monoclinic Bi1 Cs1 O2 (C2/c) / HSE06 hybrid DFT / calculated energy band gap: 3.3 eV
OsSiTe (Pmn21) / r2SCAN meta-GGA / calculated energy band gap: 0.7 eV
cubic As12 Ru4 Sr1 (Im-3) / r2SCAN meta-GGA / calculated energy band gap: 0.0 eV
tetragonal Cl2 Rb1 Tl1 (P4/mmm) / HSE06 hybrid DFT / calculated energy band gap: 4.4 eV